Relaxed structures from a DFT study of Se on Si's site at the 90° Shockley partial in Si (Fd-3m)

They can include metastable forms and reference structures, such as a clean host or a free molecule. Learned potentials proposed many of the starting structures, and made any amorphous part.

The defect in the dipole's cell (SeSi575), relaxed in r2SCAN:
576
Lattice="18.8433 -18.9121 -0.0004 21.0148 18.9121 -0.0003 0 0 15.3992" pbc="T T T"
Si 16.454 -12.993 0.038
Si 23.083 -12.992 0.043
Si 18.669 -12.205 0.034
Si 25.255 -12.158 0.038
Si 11.926 -9.861 0.025
Si 7.478 -6.662 0.045
Si 9.707 -5.791 0.042
Si 30.709 5.77 0.033
Si 32.94 6.648 0.039
Si 26.255 9.055 0.001
Si 28.496 9.849 0.026
Si 15.163 12.186 0.021
Si 21.757 12.21 0.032
Si 17.342 13.004 0.03
Si 23.972 12.997 0.043
Si 21.01 -16.153 0.093
Si 16.552 -15.353 0.074
Si 9.698 -3.374 0.064
Si 31.744 -2.868 0.097
Si 5.072 -2.75 0.102
Si 37.931 -0.394 0.147
Si 35.353 2.754 0.083
Si 8.649 2.9 0.127
Si 30.697 3.344 0.053
Si 4.343 3.568 0.097
Si 17.249 15.355 0.081
Si 23.876 15.357 0.082
Si 19.424 16.163 0.081
Si 2.488 0.402 0.18
Si 35.66 0.396 0.19
Si 4.745 -0.393 0.253
Si 31.207 -0.598 0.369
Si 9.096 0.621 0.527
Si 11.363 0.631 1.424
Si 28.983 -0.598 1.495
Si 15.74 -0.395 1.697
Si 26.417 -3.591 1.832
Si 13.148 -3.475 1.824
Si 19.887 -3.544 1.841
Si 28.628 -2.895 1.812
Si 15.447 -2.741 1.823
Si 22.119 -2.738 1.84
Si 22.352 -0.384 1.805
Si 18 0.396 1.767
Si 24.584 0.416 1.782
Si 18.281 2.746 1.823
Si 24.947 2.755 1.85
Si 11.777 2.913 1.785
Si 20.517 3.55 1.839
Si 13.991 3.6 1.805
Si 14.052 5.94 1.845
Si 15.291 -9.844 1.924
Si 21.943 -9.846 1.92
Si 28.519 -9.796 1.872
Si 17.522 -9.058 1.916
Si 24.138 -9.039 1.913
Si 30.734 -6.79 1.871
Si 17.553 -6.695 1.878
Si 24.156 -6.696 1.878
Si 32.907 -5.964 1.95
Si 13.084 -5.857 1.877
Si 19.784 -5.903 1.875
Si 26.36 -5.927 1.86
Si 27.246 3.498 1.862
Si 20.629 5.909 1.872
Si 27.326 5.871 1.897
Si 16.257 6.71 1.864
Si 22.862 6.699 1.884
Si 9.687 6.8 1.864
Si 16.279 9.055 1.899
Si 22.899 9.062 1.917
Si 11.903 9.808 1.872
Si 25.131 9.846 1.93
Si 18.477 9.855 1.913
Si 18.441 12.209 1.95
Si 17.693 -16.144 2.005
Si 19.891 -15.351 2.007
Si 13.087 -13.026 1.968
Si 19.785 -12.996 1.965
Si 15.314 -12.215 1.957
Si 21.983 -12.2 1.961
Si 10.813 -9.032 1.952
Si 10.827 -6.626 1.955
Si 6.322 -5.891 1.976
Si 32.846 -3.629 2.005
Si 6.251 -3.518 2.012
Si 34.983 -2.756 2.007
Si 8.47 -2.65 2.024
Si 31.945 2.644 2.001
Si 5.443 2.769 2.031
Si 34.168 3.513 1.996
Si 7.57 3.663 2.039
Si 7.509 5.994 1.969
Si 29.592 6.616 1.951
Si 29.61 9.023 1.952
Si 25.11 12.216 1.962
Si 20.64 13.003 1.96
Si 20.539 15.36 2
Si 22.736 16.151 2.012
Si 1.406 -0.401 2.089
Si 34.588 -0.413 2.136
Si 39.005 0.406 2.071
Si 5.817 0.422 2.198
Si 32.285 0.289 2.253
Si 8.094 -0.311 2.385
Si 12.374 -0.303 3.421
Si 28.008 0.313 3.49
Si 25.718 -0.392 3.646
Si 14.666 0.408 3.598
Si 25.412 -2.739 3.748
Si 12.025 -2.646 3.74
Si 19.058 -0.398 3.711
Si 21.302 0.413 3.732
Si 14.995 2.753 3.724
Si 10.774 3.76 3.736
Si 18.637 -9.843 3.846
Si 25.224 -9.824 3.842
Si 14.167 -9.051 3.845
Si 20.851 -9.049 3.84
Si 27.42 -9.049 3.799
Si 14.195 -6.67 3.807
Si 20.879 -6.691 3.804
Si 27.42 -6.73 3.785
Si 29.638 -6.051 3.783
Si 16.448 -5.903 3.798
Si 23.093 -5.887 3.798
Si 29.64 -3.747 3.751
Si 16.546 -3.54 3.757
Si 23.192 -3.531 3.766
Si 18.804 -2.751 3.763
Si 28.382 2.655 3.764
Si 21.596 2.762 3.768
Si 17.217 3.543 3.75
Si 23.857 3.554 3.778
Si 17.321 5.9 3.786
Si 23.965 5.915 3.81
Si 10.78 6.065 3.777
Si 12.998 6.742 3.777
Si 19.538 6.699 3.8
Si 26.219 6.683 3.825
Si 13.001 9.062 3.798
Si 19.572 9.057 3.833
Si 15.196 9.842 3.829
Si 21.787 9.849 3.845
Si 21.012 -16.152 3.938
Si 16.554 -15.351 3.922
Si 16.456 -12.991 3.886
Si 23.085 -12.991 3.891
Si 18.671 -12.203 3.883
Si 25.256 -12.157 3.887
Si 11.928 -9.854 3.876
Si 7.478 -6.661 3.896
Si 9.707 -5.791 3.892
Si 9.698 -3.374 3.914
Si 31.767 -2.88 3.949
Si 5.074 -2.75 3.948
Si 35.357 2.755 3.929
Si 30.721 3.37 3.899
Si 4.344 3.569 3.944
Si 30.716 5.786 3.887
Si 32.946 6.658 3.889
Si 26.253 9.06 3.855
Si 28.496 9.851 3.878
Si 15.166 12.177 3.866
Si 21.758 12.209 3.878
Si 17.342 13.003 3.878
Si 23.973 12.996 3.891
Si 17.245 15.356 3.921
Si 23.879 15.356 3.928
Si 19.422 16.162 3.93
Si 37.938 -0.394 4.002
Si 2.495 0.404 4.012
Si 35.671 0.397 4.041
Si 8.649 2.899 3.977
Si 4.749 -0.393 4.093
Si 31.307 -0.6 4.305
Si 9.094 0.62 4.378
Si 29.068 -0.61 5.325
Si 11.36 0.631 5.275
Si 15.735 -0.394 5.553
Si 22.407 -0.384 5.638
Si 17.993 0.399 5.627
Si 24.671 0.406 5.599
Si 11.775 2.913 5.636
Si 28.52 -9.794 5.721
Si 30.735 -6.781 5.717
Si 17.558 -6.691 5.728
Si 24.163 -6.69 5.727
Si 13.084 -5.855 5.728
Si 19.79 -5.899 5.725
Si 26.369 -5.919 5.707
Si 26.431 -3.581 5.676
Si 13.146 -3.474 5.675
Si 19.897 -3.54 5.69
Si 28.648 -2.894 5.656
Si 15.445 -2.741 5.675
Si 22.133 -2.733 5.688
Si 18.279 2.748 5.676
Si 24.969 2.752 5.692
Si 27.271 3.483 5.699
Si 13.989 3.601 5.658
Si 20.515 3.552 5.695
Si 14.051 5.941 5.699
Si 20.627 5.911 5.724
Si 27.336 5.862 5.741
Si 16.257 6.708 5.716
Si 22.861 6.702 5.738
Si 9.686 6.802 5.714
Si 16.28 9.053 5.749
Si 11.903 9.815 5.72
Si 17.706 -16.139 5.85
Si 13.094 -13.017 5.817
Si 19.791 -12.991 5.813
Si 15.321 -12.209 5.807
Si 21.988 -12.195 5.81
Si 15.295 -9.838 5.774
Si 21.948 -9.841 5.769
Si 17.526 -9.054 5.766
Si 10.814 -9.029 5.802
Si 24.143 -9.034 5.762
Si 10.827 -6.623 5.806
Si 32.917 -5.98 5.799
Si 6.321 -5.889 5.826
Si 32.864 -3.649 5.849
Si 34.185 3.524 5.844
Si 7.508 5.995 5.819
Si 29.597 6.622 5.803
Si 29.611 9.028 5.804
Si 22.898 9.064 5.769
Si 25.13 9.848 5.783
Si 18.479 9.852 5.761
Si 18.447 12.205 5.793
Si 25.108 12.218 5.813
Si 20.645 13 5.807
Si 20.547 15.356 5.842
Si 19.901 -15.346 5.855
Si 6.25 -3.516 5.862
Si 34.995 -2.76 5.857
Si 8.469 -2.65 5.874
Si 1.436 -0.399 5.927
Si 39.053 0.416 5.898
Si 31.962 2.659 5.853
Si 5.441 2.769 5.88
Si 7.569 3.663 5.888
Si 22.743 16.151 5.857
Si 34.629 -0.413 6.002
Si 5.811 0.422 6.046
Si 8.089 -0.311 6.235
Si 32.343 0.318 6.167
Si 12.368 -0.304 7.272
Si 28.078 0.311 7.351
Si 14.659 0.408 7.449
Si 25.772 -0.392 7.494
Si 27.423 -9.042 7.649
Si 27.424 -6.722 7.636
Si 29.643 -6.043 7.634
Si 16.452 -5.901 7.648
Si 23.101 -5.881 7.648
Si 29.649 -3.739 7.606
Si 16.55 -3.538 7.606
Si 23.206 -3.524 7.614
Si 18.812 -2.749 7.611
Si 25.431 -2.734 7.597
Si 12.023 -2.647 7.591
Si 19.083 -0.397 7.553
Si 21.343 0.408 7.571
Si 28.402 2.658 7.614
Si 14.993 2.752 7.574
Si 21.608 2.76 7.614
Si 17.214 3.544 7.602
Si 23.871 3.545 7.624
Si 10.773 3.762 7.587
Si 17.32 5.901 7.638
Si 10.779 6.068 7.627
Si 12.996 6.751 7.629
Si 16.467 -12.982 7.735
Si 23.086 -12.989 7.742
Si 18.68 -12.196 7.733
Si 25.258 -12.154 7.738
Si 11.932 -9.85 7.726
Si 18.643 -9.837 7.695
Si 25.227 -9.819 7.692
Si 14.17 -9.048 7.695
Si 20.857 -9.044 7.69
Si 7.476 -6.659 7.746
Si 14.198 -6.667 7.657
Si 20.887 -6.686 7.653
Si 9.706 -5.79 7.743
Si 30.724 5.794 7.739
Si 23.97 5.908 7.657
Si 19.536 6.701 7.651
Si 26.226 6.671 7.672
Si 32.954 6.664 7.739
Si 12.998 9.074 7.651
Si 19.571 9.059 7.684
Si 26.256 9.053 7.703
Si 15.199 9.838 7.681
Si 21.786 9.852 7.697
Si 28.495 9.853 7.728
Si 15.175 12.171 7.716
Si 21.757 12.211 7.73
Si 17.353 12.992 7.725
Si 23.972 12.999 7.742
Si 21.013 -16.15 7.789
Si 16.574 -15.34 7.77
Si 9.696 -3.373 7.765
Si 31.787 -2.89 7.783
Si 5.073 -2.749 7.799
Si 38.015 -0.39 7.827
Si 35.786 0.422 7.842
Si 35.381 2.768 7.773
Si 8.647 2.9 7.827
Si 30.738 3.376 7.75
Si 4.345 3.57 7.795
Si 17.27 15.341 7.757
Si 23.877 15.358 7.779
Si 19.442 16.159 7.772
Si 4.747 -0.392 7.947
Si 2.493 0.405 7.869
Si 31.345 -0.615 8.164
Si 9.089 0.621 8.228
Si 11.356 0.631 9.126
Si 29.103 -0.578 9.241
Si 15.738 -0.395 9.396
Si 26.443 -3.568 9.531
Si 13.147 -3.474 9.524
Si 19.903 -3.537 9.538
Si 28.66 -2.866 9.507
Si 15.446 -2.741 9.523
Si 22.141 -2.732 9.537
Si 22.435 -0.384 9.488
Si 17.998 0.398 9.464
Si 24.715 0.395 9.46
Si 18.281 2.747 9.522
Si 24.979 2.744 9.542
Si 11.774 2.913 9.486
Si 13.988 3.601 9.506
Si 20.518 3.551 9.538
Si 14.051 5.94 9.546
Si 15.299 -9.835 9.624
Si 21.951 -9.838 9.62
Si 28.521 -9.787 9.573
Si 17.53 -9.051 9.615
Si 24.147 -9.028 9.613
Si 30.731 -6.757 9.579
Si 17.561 -6.688 9.577
Si 24.169 -6.683 9.577
Si 13.084 -5.855 9.577
Si 19.794 -5.896 9.573
Si 26.376 -5.908 9.558
Si 27.281 3.47 9.554
Si 20.629 5.91 9.571
Si 27.34 5.853 9.592
Si 16.256 6.709 9.567
Si 22.863 6.7 9.584
Si 9.688 6.807 9.564
Si 16.281 9.053 9.604
Si 22.898 9.063 9.617
Si 11.901 9.832 9.577
Si 25.13 9.846 9.63
Si 18.479 9.853 9.614
Si 18.448 12.206 9.649
Si 17.706 -16.139 9.705
Si 19.902 -15.345 9.707
Si 13.105 -13.009 9.666
Si 19.792 -12.989 9.665
Si 15.33 -12.204 9.656
Si 21.989 -12.193 9.661
Si 10.815 -9.029 9.653
Si 10.827 -6.623 9.656
Si 32.926 -5.985 9.651
Si 6.32 -5.889 9.677
Si 32.899 -3.651 9.675
Si 6.248 -3.516 9.713
Si 35.038 -2.778 9.694
Si 8.468 -2.649 9.725
Si 31.998 2.663 9.698
Si 5.442 2.771 9.731
Si 34.211 3.534 9.693
Si 7.569 3.666 9.739
Si 7.51 5.998 9.669
Si 29.597 6.624 9.651
Si 29.611 9.03 9.653
Si 25.108 12.217 9.662
Si 20.645 13.002 9.66
Si 20.547 15.358 9.698
Si 22.742 16.153 9.711
Si 1.431 -0.397 9.789
Si 34.819 -0.421 9.789
Si 32.62 0.35 9.811
Si 39.045 0.415 9.769
Si 5.809 0.423 9.9
Si 8.088 -0.311 10.087
Si 12.371 -0.304 11.12
Si 28.134 0.281 11.322
Si 14.664 0.407 11.295
Si 12.024 -2.647 11.44
Si 19.076 -0.398 11.393
Si 25.812 -0.398 11.373
Si 21.33 0.408 11.402
Si 14.995 2.752 11.422
Si 17.217 3.542 11.449
Si 10.773 3.762 11.436
Si 18.641 -9.839 11.546
Si 25.231 -9.812 11.542
Si 14.169 -9.051 11.545
Si 20.855 -9.045 11.539
Si 27.429 -9.029 11.5
Si 14.197 -6.669 11.506
Si 20.886 -6.686 11.503
Si 27.429 -6.705 11.491
Si 29.645 -5.994 11.497
Si 16.451 -5.902 11.496
Si 23.1 -5.881 11.498
Si 29.622 -3.668 11.49
Si 16.549 -3.539 11.454
Si 23.21 -3.524 11.465
Si 18.81 -2.75 11.456
Si 25.437 -2.735 11.458
Si 28.398 2.641 11.477
Si 21.606 2.759 11.459
Si 23.869 3.545 11.467
Si 17.322 5.9 11.487
Si 23.969 5.908 11.503
Si 10.779 6.068 11.476
Si 12.997 6.747 11.475
Si 19.538 6.7 11.5
Si 26.225 6.673 11.517
Si 13 9.068 11.496
Si 19.572 9.058 11.535
Si 15.198 9.841 11.534
Si 21.787 9.851 11.546
Si 21.013 -16.149 11.642
Si 16.568 -15.346 11.624
Si 16.462 -12.987 11.588
Si 23.088 -12.986 11.592
Si 18.676 -12.199 11.584
Si 25.26 -12.148 11.588
Si 11.931 -9.853 11.575
Si 7.476 -6.66 11.596
Si 9.706 -5.791 11.593
Si 9.696 -3.373 11.614
Si 31.815 -2.962 11.621
Si 35.374 2.761 11.632
Si 30.726 3.363 11.59
Si 4.346 3.572 11.646
Si 30.726 5.785 11.578
Si 32.953 6.658 11.587
Si 26.255 9.054 11.55
Si 28.495 9.852 11.578
Si 15.172 12.176 11.577
Si 21.757 12.21 11.582
Si 17.351 12.995 11.581
Si 23.972 12.998 11.592
Si 17.265 15.345 11.627
Si 23.877 15.358 11.632
Si 19.437 16.162 11.631
Si 5.072 -2.749 11.651
Si 37.99 -0.39 11.704
Si 2.49 0.405 11.728
Si 35.747 0.412 11.748
Si 8.648 2.9 11.677
Se 31.49 -0.57 11.755
Si 4.745 -0.392 11.801
Si 9.091 0.621 12.078
Si 11.359 0.63 12.975
Si 15.74 -0.395 13.244
Si 22.398 -0.384 13.322
Si 18 0.396 13.311
Si 24.657 0.4 13.284
Si 11.776 2.913 13.334
Si 28.52 -9.79 13.421
Si 30.729 -6.773 13.42
Si 17.556 -6.694 13.427
Si 24.158 -6.694 13.428
Si 13.084 -5.857 13.427
Si 19.788 -5.901 13.422
Si 26.36 -5.92 13.415
Si 26.433 -3.585 13.393
Si 13.148 -3.475 13.373
Si 19.896 -3.541 13.385
Si 28.627 -2.829 13.416
Si 15.447 -2.741 13.372
Si 22.131 -2.735 13.382
Si 29.018 -0.528 13.351
Si 18.282 2.746 13.37
Si 24.965 2.745 13.389
Si 20.518 3.55 13.386
Si 27.267 3.48 13.4
Si 13.989 3.6 13.355
Si 14.052 5.939 13.395
Si 20.629 5.909 13.421
Si 27.334 5.858 13.438
Si 16.258 6.708 13.417
Si 22.863 6.699 13.432
Si 9.687 6.805 13.412
Si 11.903 9.821 13.417
Si 13.086 -13.032 13.518
Si 19.789 -12.993 13.515
Si 15.314 -12.218 13.507
Si 21.985 -12.198 13.511
Si 15.291 -9.845 13.474
Si 21.945 -9.844 13.469
Si 17.523 -9.058 13.465
Si 10.814 -9.032 13.502
Si 24.14 -9.036 13.463
Si 10.827 -6.626 13.505
Si 32.907 -5.963 13.496
Si 6.321 -5.889 13.526
Si 31.933 2.646 13.54
Si 34.172 3.503 13.543
Si 7.509 5.996 13.518
Si 29.596 6.613 13.497
Si 29.611 9.022 13.5
Si 16.28 9.053 13.454
Si 22.899 9.062 13.467
Si 25.131 9.846 13.479
Si 18.479 9.853 13.464
Si 18.446 12.207 13.504
Si 25.109 12.217 13.512
Si 20.643 13.002 13.512
Si 17.701 -16.142 13.559
Si 19.897 -15.348 13.559
Si 32.871 -3.62 13.582
Si 6.249 -3.516 13.564
Si 35.01 -2.758 13.553
Si 8.469 -2.649 13.575
Si 1.423 -0.4 13.647
Si 39.033 0.412 13.635
Si 5.442 2.77 13.582
Si 7.569 3.664 13.589
Si 20.543 15.358 13.553
Si 22.739 16.152 13.564
Si 34.625 -0.415 13.653
Si 32.329 0.306 13.849
Si 5.81 0.422 13.751
Si 8.089 -0.311 13.937
Si 12.374 -0.304 14.969
Si 27.827 0.339 15.142
Si 14.666 0.407 15.145
Si 19.072 -0.399 15.245
Si 25.607 -0.397 15.25
Si 27.418 -9.052 15.35
Si 27.414 -6.734 15.338
Si 29.632 -6.062 15.342
Si 16.448 -5.905 15.346
Si 23.086 -5.892 15.349
Si 29.629 -3.764 15.313
Si 16.548 -3.54 15.304
Si 23.181 -3.538 15.317
Si 18.808 -2.751 15.307
Si 25.396 -2.749 15.305
Si 12.025 -2.647 15.289
Si 21.324 0.408 15.257
Si 28.343 2.653 15.339
Si 14.996 2.751 15.272
Si 21.601 2.759 15.31
Si 17.218 3.541 15.299
Si 23.862 3.547 15.317
Si 10.775 3.762 15.285
Si 17.323 5.898 15.337
Si 10.78 6.068 15.325
Si 12.998 6.747 15.323
Si 19.538 6.699 15.35
Si 13 9.068 15.344
Si 18.635 -9.846 15.395
Si 25.222 -9.826 15.392
Si 14.165 -9.055 15.394
Si 20.848 -9.052 15.389
Si 14.195 -6.673 15.356
Si 20.875 -6.695 15.353
Si 23.968 5.91 15.353
Si 26.223 6.676 15.367
Si 19.572 9.058 15.385
Si 15.194 9.848 15.378
Si 21.787 9.85 15.396
